At the r²SCAN0 level, LiSr15(O2)16 [Cm, monoclinic] shows a calculated Eg of 2.85 eV.

At the G₀W₀@r²SCAN level, BaAu2O4 [I41/a, tetragonal] (start: r²SCAN) shows a smallest direct quasiparticle gap from G0W0 on top of r2SCAN of 3.28 eV and an energy of the minimum direct gap above Eg in r²SCAN-based G₀W₀ of 0.03 eV.

At the r2SCAN level, the (101) surface of YMn2B2C [I4/mmm] shows a specific surface energy of 1.90 J m⁻².

At the r2SCAN level, AuZnGa [F-43m, cubic] shows a net magnetization of 0.00 μB per atom.

At the r2SCAN level, BaMgAl [P4/nmm, tetragonal] shows a calculated Eg of 0.00 eV.

According to r²SCAN+U, at the ground state's structure, NaLi2SrCaPN4 [P21, monoclinic] has a predicted Ce³⁺ 5d level position below the host CBM of 0.77 eV.

According to r²SCAN+U, Ca8PbCu7F32 [Cmmm] has a volume per atom of 12.9 Å^3/atom.

According to r2SCAN, the (221) surface of MgRe2N4 [Pbcn] has a specific surface energy of 2.33 J m⁻².